| Compound | Symmetry | Case | Method | Remark | Result |
|---|---|---|---|---|---|
| SrAl₂Ge₂ | P3̄m1 | - | DFT (r2SCAN) | - | rms displacement along one axis at 298 K (Sr) 0.093 Å; rms displacement along one axis at 298 K (Al) 0.090 Å; rms displacement along one axis at 298 K (Ge) 0.084 Å |
| Cd2(OH)3Cl | Pnma | - | DFT (r2SCAN) | - | electron Frohlich coupling 2.38; electron polaron binding 88 meV; electron polaron mass 0.60 m_e; hole Frohlich coupling 5.68; mean longitudinal polar phonon 36 meV |
| Sr₃GaN₃ | P6₃/m | 300 K | DFT (r2SCAN) | - | frequency below which heat is carried (50%) 55 cm-1; frequency below which heat is carried (90%) 123 cm-1 |
| NiMn₂Ti₃(PO₄)₆ | R3 | 600 K | r2SCAN+U | - | frequency below which heat is carried (50%) 45 cm-1; frequency below which heat is carried (90%) 211 cm-1 |
| Mg₂GeO₄ | Imma | 600 K | DFT (r2SCAN) | - | frequency below which heat is carried in 100 nm grains (50%) 112 cm-1; frequency below which heat is carried in 100 nm grains (90%) 334 cm-1 |
| MgZnTe2 | P3m1 | - | r2SCAN + spin-orbit coupling | - | undoped Seebeck coefficient (900 K) -622 μV/K |
| MgNi₂O₃ | P3̄m1 | - | r2SCAN+U | - | mean on site force constant (Mg) 186 N/m; mean on site force constant (Ni) 206 N/m; mean on site force constant (O) 185 N/m |
| BiO(IO₃) | Pca2₁ | - | r2SCAN+rVV10 | without LO-TO splitting | top optical phonon 780 cm⁻¹ |
| Zr₃TiS₈ | R3̄m | - | r2SCAN+rVV10 | - | rms displacement along one axis at 298 K (Zr) 0.117 Å; rms displacement along one axis at 298 K (Ti) 0.115 Å; rms displacement along one axis at 298 K (S) 0.102 Å |
| Ba2Te3 | P-1 | electrons | r2SCAN + spin-orbit coupling | The undoped crystal's own electrons and holes change the coefficient by 10 μV/K or more up to 10¹⁸ per cm³ at 900 K, and the second set's often at heavier doping and lower temperature too. Those values hang on the gap, and on giving electrons and holes the same relaxation time. r2SCAN usually makes a gap too narrow. HSE06 gives these bands a gap of 1.41 eV | Seebeck coefficient at 600 K (doping 1e+18 per cm³) -599 μV/K; Seebeck coefficient at 600 K (doping 1e+19 per cm³) -402 μV/K; Seebeck coefficient at 600 K (doping 1e+20 per cm³) -212 μV/K; Seebeck coefficient at 600 K (doping 1e+21 per cm³) -73 μV/K |
| PrCu₂Si₂ | I4/mmm | - | DFT (r2SCAN) | - | mean phonon frequency (Pr) 124 cm-1; mean phonon frequency (Cu) 146 cm-1; mean phonon frequency (Si) 296 cm-1 |
| Y₂FeO₅ | Pnma | - | r2SCAN+U | - | rms displacement along one axis at 298 K (Y) 0.069 Å; rms displacement along one axis at 298 K (Fe) 0.063 Å; rms displacement along one axis at 298 K (O) 0.083 Å |